Simulation summary

Within DFT (PBEsol), polar o-Hf$_{0.5}$Zr$_{0.5}$O$_2$ co-doped on the cation sublattice with Ga (12.5%) and Nb (12.5%) (no applied stress, one SQS realization with cell contents Hf$_{12}$Zr$_{12}$Ga$_4$Nb$_4$O$_{64}$) (remark: not checked against measurements; uncertain, as one strain is very soft) is found to have a Hill-averaged bulk modulus of 164 GPa and a Hill shear modulus, G$_H$ of 86 GPa.
Cu(100) with one top-layer Cu atom replaced by Ti was studied in RPBE on rescaled rev-vdW-DF2 geometries (remark: the same calculation in rev-vdW-DF2 missed its lab check on pure metals; magnetic, but relaxed without spin), where its formation energy of substitutional Ti on the Cu site (referenced to the elemental solids) equals 0.71 eV and its segregation energy relative to the equivalent site 5.4 Å below the surface (negative if this site is favored) equals 0.59 eV.